| Crystal | Space group | Case | Functional | Remark | Result |
|---|---|---|---|---|---|
| Ru at the bcc Mo Σ5 (210)[001] symmetric tilt GB | - | substituting on the most compressed Mo site, one solute atom per 0.89 nm² | r²SCAN | this method missed its lab check | segregation energy ΔE_seg from a bulk Mo substitutional site (negative if bound) -0.74 eV |
| polar orthorhombic (Pca21) ZrO2 with Sr on 3.12% of the cation sites and compensating vacancies on 1.56% of the O sites | - | (001) film at +1% biaxial strain, one quasi-random Zr31SrO63 cell, uniform polarization reversal with oxygen crossing the cation planes, through Pbcm | GGA-PBEsol | the same calculation in r2SCAN+rVV10 missed its lab check; real films switch at far lower fields | E_c,int from the path's maximum slope, forward direction 14.9 MV/cm; intrinsic coercive field from the maximum slope of the switching path, backward 14.9 MV/cm |
| interstitial H near the interface of HfO2 on In-terminated InP(001) | - | 0.1 Å into the amorphous HfO2 from interface 2, the lower cation-terminated (001) face of InP against HfO2, bonded to 1 O at charge +1, bonded to 1 O at charge -1 | HISS | one site in one model; one charge is only metastable; the H stays a proton, with its electrons on the stack's own atoms; the same calculation in HSE06 missed its lab check | energy of the +1/0 transition level relative to the valence-band edge of InP 2.14 eV |
| interstitial oxygen in amorphous indium gallium zinc oxide (In:Ga:Zn = 4:1:1) | - | at a site where it rests at charge 0 as a peroxide ion, with O bonded to Zn at 2.04 Å, In at 2.20 Å, In at 2.46 Å, and O bonded to In at 2.10 Å, In at 2.35 Å | r²SCAN | a learned potential made the glass; not checked against measurements, and a related check on crystals missed; a single hole may be bound too weakly; one site in one model | (-1/0) defect level below the bottom of the conduction band 0.30 eV; (-2/-1) defect level below the bottom of the conduction band 0.87 eV; (-1/0) defect level above the top of the valence band 0.75 eV; (-2/-1) defect level above the top of the valence band 0.17 eV |
| gaseous ZrCl3(NMe2) | - | name: trichloro(dimethylamido)zirconium | ωB97M-V//ωB97X-D3(BJ) | - | Zr 4d character of the added electron's orbital in the geometry-optimised anion 74 %; Cl 3p character of the added electron's orbital in the geometry-optimised anion 10 %; Zr 5s character of the added electron's orbital in the geometry-optimised anion 8 %; excess-electron orbital weight outside the occupied free-atom shells (relaxed anion) 6 %; r_rms of the extra electron's orbital in the relaxed anion 1.7 angstrom |
| Al | Fm-3m | jump of one solute Co atom into a neighboring Al vacancy, 2.83 Å jump with fractional vector 0, 0.5, 0.5 | GGA-PBEsol | not checked against measurements | saddle-point energy relative to the initial state 1.36 eV |
| calcium- and germanium-codoped wurtzite AlN, with 8.33% and 8.33% of cation sites occupied, respectively | - | stress-free, one quasi-random Al40Ca4Ge4N48 cell | LDA | not checked against measurements | lattice parameter a 3.140 angstrom; cell length c 5.026 angstrom |
| (2,4-dimethylpentadienyl)(ethylcyclopentadienyl)ruthenium adsorbed on amorphous SiO2 with 4.1 OH per nm² | - | coverage 0.69 per nm², intact | r2SCAN+rVV10 | one small patch, and a learned potential made the glass; the surface is metastable, as it has a lower form | deformation energy of the surface 0.15 eV; ΔE_def of the adsorbate 0.10 eV; adsorbate-surface interaction energy relative to the deformed fragments -1.49 eV; E_ads,nl (nonlocal dispersion part of the adsorption energy) -0.61 eV |
| Si(100)-(2×1) with the dangling bond of every dimer atom saturated by one H | - | C atom (in C3H6O2; bonded to 2 H and 2 C) of reacted EtCOOH (inserted into a surface Si-Si bond), coverage 0.85 per nm² | r2SCAN ΔSCF on r2SCAN+rVV10 geometries | not checked against measurements; other products may be lower | core-level C 1s binding-energy shift (relative to C bonded to 2 H and 2 C in gaseous EtCOOH) -1.72 eV; initial-state part of the C 1s shift (relative to C bonded to 2 H and 2 C in gaseous EtCOOH) 0.04 eV; final-state (screening) part of the C 1s shift (relative to C bonded to 2 H and 2 C in gaseous EtCOOH) -1.76 eV |
| the bcc Mo(110) / P-3m1 Pt2Al3(11-20) junction | - | listed from the bottom up, matched at 11:2 surface cells, strained by up to 0.6%, each crystal's close-packed rows turned from the last one's by 9° | LAK + Landauer transport | the same calculation in r2SCAN missed its lab check on sharp joins of pure metals; an idealized interface | specific resistance 2.41 fΩ m²; R̄ (incident from bottom Mo) 77.2 %; average reflection probability of electrons arriving from the overlying Pt2Al3 46.1 %; ballistic Landauer conductance per unit area 0.2556 ×10¹⁵ S/m² |
| solid C10H36N10Si2 (SMILES CN(C)N[SiH](NN(C)C)N(N(C)C)[SiH](NN(C)C)NN(C)C) | - | molecular crystal, space group P-1, 4 formula units per primitive cell | rev-vdW-DF2 | - | mean distance between bonded silicon and nitrogen atoms 1.732 angstrom; shortest intermolecular N···H distance 2.16 angstrom; shortest intermolecular C···H distance 2.60 angstrom; shortest H···H contact between neighboring molecules 2.17 angstrom |
| polar orthorhombic (Pca21) Hf0.5Zr0.5O2 with Ca on 3.12% of the cation sites and compensating vacancies on 1.56% of the O sites | - | (001) film at +1% biaxial strain, one quasi-random Zr16Hf15CaO63 cell, uniform polarization reversal with oxygen crossing the cation planes, through Pbcm | r2SCAN+rVV10 | not checked against measurements | polarization switching barrier 152.6 meV per formula unit; end-point energy difference of the switching path (final minus initial) at fixed dopant arrangement 0.8 meV per formula unit; switched charge density along c divided by two (P_s) 67.0 μC cm⁻² |
| excess nitrogen atom in a-TiSi | - | mean over cells, without zero-point energy | r²SCAN | not checked against measurements; for H in metallic glasses such barriers are mostly above the measured ones; a learned potential made the glass | activation energy of permeability (per atom, from N2 gas) 0.12 eV |
| surface reaction SiHBr2(a) → SiBr2(a) + H(a) on the Si termination of TiSi(210) (unit cell axes b < c < a) | - | - | RPBE//rev-vdW-DF2 | not checked against measurements | reaction energy with each species adsorbed separately 0.17 eV |
| bixbyite In2O3 | Ia-3, cubic | manganese replacing indium (Mn_{In}), charge +1, spin 3/2, on the In site with 6 O at a mean 2.18 Å, about S6 symmetry, nucleus: O with 1 Mn at 1.96 Å and 3 In at 2.21 to 2.28 Å, 1.96 Å from the atom with the most spin, mean of 6 alike | DD-PBE0 on HSE06 geometries | - | isotropic ¹⁷O HFCC 0.12 MHz; anisotropic ¹⁷O hyperfine coupling constant b (A∥ = a + 2b) 3.50 MHz; ¹⁷O quadrupole coupling constant -4.02 MHz; site spin magnetisation (Voronoi-cell integration) -0.028 electrons |
| reaction Rh(acac)(CO)2* + H* → Rh(CO)2* + Hacac* on Rh(111) precovered with 5.1 H per nm² | - | 1.57 nm² cell, Hacac: acetylacetone (enol), acac: acetylacetonate | optB88-vdW//rev-vdW-DF2 | the same calculation in rev-vdW-DF2 missed its lab check on clean surfaces' barriers; the barrier may be too low, as DFT didn't follow the whole path; DFT didn't follow the whole path | activation barrier with respect to the separately adsorbed reactants 1.34 eV |
| a-InZnO (In:Zn = 1:3) | - | Zn atom (bonded to 4 O; 2.53 Å from the defect) at interstitial H (charge -1; as a hydroxyl; nearest metals Zn at 2.4 Å, Zn at 2.5 Å, Zn at 2.6 Å, Zn at 2.6 Å and Zn at 2.7 Å) | r²SCAN | not checked against measurements; a learned potential made the glass; it may ionize in a larger cell; metals trap two of the electrons, and in HSE06 such forms are almost never as stable as charge +1; without the cell's charged background, about 0.2 eV higher per unit of positive charge; with the core hole its sign may differ | Zn 1s XPS binding energy shift (initial-state approximation) referenced to the mean of all Zn sites in the defect-free film 0.05 eV; defect-induced initial-state shift in the Zn 1s binding energy of the same atom -0.09 eV |
| amorphous Ga-Zn oxide (Ga:Zn = 1:2) | - | Zn atom (bonded to 4 O; 3.15 Å from the defect) at an O vacancy (charge 0; the missing O was bonded to 1 Ga and 3 Zn; nearest metals Zn at 1.5 Å, Ga at 1.7 Å, Zn at 2.0 Å, Zn at 3.1 Å and Zn at 3.2 Å) | HSE06 on r2SCAN geometries | such values missed their lab check; a learned potential made the glass | ⁶⁷Zn quadrupole coupling C_Q (eQV_zz/h) -26.4 MHz |
| Cu at the [1-210](10-12) STGB in hcp Ru (tilt axis [1-210], boundary plane (10-12)) | - | one solute atom per 0.69 nm² | RPBE | only its sign in r2SCAN was checked against measurements | ΔW_sep per solute atom (Rice-Wang), as-cleaved solute site, negative for embrittlement -0.32 eV |
| dissociative ionization of gaseous Ge(NH2)4 by electron impact to give Ge(NH2)3 + NH2⁺ + 2 e⁻ | - | - | ωB97M-V//ωB97X-D3(BJ) | not checked against measurements | minimum energy thermochemically required for the reaction at 0 K 14.87 eV |
| OH on an outer site of N in free-standing monolayer MoSi2N4 | - | - | HSE | such sites, shapes and spins missed their lab check | total spin magnetization for charge state +1 1 μ_B; total spin magnetization for charge state 0 0.0 μ_B |
| bare C54-TiSi2(001) | - | reaction MoCl5 → MoCl4* + Cl* at a full inhibitor layer of butanal (bound by butanal → C4H7O* + H*; 3.8 per nm²), less one molecule per cell,, 1.57 nm² cell | optB88-vdW//r2SCAN+rVV10 | not checked against measurements; other bonds change too; the inhibitors move aside, over an unknown barrier; the slab has a lower form | final-state energy with products adsorbed, relative to reactants at infinite separation -3.81 eV |
| amorphous HfO2 with 6.7 OH per nm² | - | reaction C6H9* + H* → BuCCH at a full inhibitor layer of 1-hexyne (bound by BuCCH + OH* → C6H9* + H2O; 5.0 per nm²), 1.19 nm² cell | transition-state theory on ωB97M-V//r2SCAN+rVV10 | r2SCAN+rVV10 missed its lab check on layers' densities and losses; one patch of a glass that a learned potential made; the reference surface relaxed to a lower form | activation energy of the forward reaction from the local Arrhenius slope at 250 °C 0.84 eV; log10 k_fwd (k_fwd in s⁻¹) at 250 °C 5.5; log10 of the rate constant of the reverse reaction in s⁻¹ at 250 °C 4.5; log10 k in s⁻¹ for the product desorption step at 250 °C 12.5 |
| S substituting for Ni at the metastable form of the coincidence interface of Si-terminated NiSi2(111) with N-terminated TiN(111) | - | substituting on the most compressed Ni site, one solute atom per 0.88 nm², matched at 7:12 surface cells, rotated by 10.9°, TiN strained by -2.8% and -2.8% | r²SCAN | not checked against measurements; an idealized interface, with no sites tried inside the TiN; the clean interface may be only metastable; the solute relaxes over 1 Å off that site | energy change on moving the solute from a substitutional site in bulk NiSi2 to the segregation site -2.23 eV |